Computed values

crystal  symmetry  case  theory  remark  result
4H-SiC  -  Fe hopping between interstitial positions, path: the lowest for long-range travel within one plane, charge +2  DFT (PBEsol)  a change of spin could lower the barrier; a rival form or path lies close; the supercell may bias an open shell's anisotropy; not checked against measurements  slope of the migration barrier with tensile biaxial strain in the (001) plane -141 meV/%; slope of the migration barrier with tensile strain under uniaxial stress along [100] (minimum over orientations) -116 meV/%; slope of the migration barrier with tensile strain under uniaxial stress along [100] (maximum over orientations) 7 meV/%
wurtzite AlN  P63mc  Mn migration by the interstitial mechanism, path: the lowest for long-range travel within one plane, charge +2  hybrid DFT (HSE06)  the supercell may bias an open shell's anisotropy; not checked against measurements  slope of the migration barrier with tensile biaxial strain in the (001) plane 92 meV/%; slope of the migration barrier with tensile strain under uniaxial stress along [100] (minimum over orientations) 32 meV/%; slope of the migration barrier with tensile strain under uniaxial stress along [100] (maximum over orientations) 33 meV/%
hafnium oxide (HfO2)  Pca2_1, no. 29  Cu hopping between interstitial positions, path: the lowest for long-range travel along one line, charge +2  hybrid DFT (HSE06)  the supercell may bias an open shell's anisotropy; not checked against measurements  slope of the migration barrier with tensile biaxial strain in the (001) plane -35 meV/%; slope of the migration barrier with tensile strain under uniaxial stress along [100] -18 meV/%
hafnium zirconium oxide (HfZrO4)  Pc, no. 7  Mn hopping between interstitial positions, an ordered alloy, path: the lowest for long-range travel along one line, charge 0  DFT (PBEsol)  a change of spin could lower the barrier; a rival form or path lies close; the supercell may bias an open shell's anisotropy; not checked against measurements  slope of the migration barrier with tensile biaxial strain in the (001) plane -135 meV/%; slope of the migration barrier with tensile strain under uniaxial stress along [100] -42 meV/%
β-Si3N4  -  Zr hopping between interstitial positions, path: the lowest for long-range travel along one line, charge +2  DFT (PBEsol)  the supercell may bias an open shell's anisotropy; not checked against measurements  slope of the migration barrier with tensile biaxial strain in the (001) plane -38 meV/%; slope of the migration barrier with tensile strain under uniaxial stress along [100] (minimum over orientations) -68 meV/%; slope of the migration barrier with tensile strain under uniaxial stress along [100] (maximum over orientations) 32 meV/%